We ran ωB97M-V/SMD//B3LYP-D4 with no outer waters on [Hf(C6H5O7)(OH)3]2- in aqueous media (distorted octahedral, singlet, ligand bound by 1 alcohol OH and 2 carboxyl O, protonated at coordinated alcohol O; ligand, in any protonation state: citrate) and found that its min. WBI, Hf–O(ligand carboxyl) is 0.40, its maximum bond order (Wiberg) between Hf and a coordinated carboxyl O is 0.46, its Wiberg bond order from Hf to the ligand's alcohol OH is 0.33, its lowest Hf–OH Wiberg bond index is 0.80 and its greatest Wiberg bond index from Hf to a hydroxido ligand is 0.83.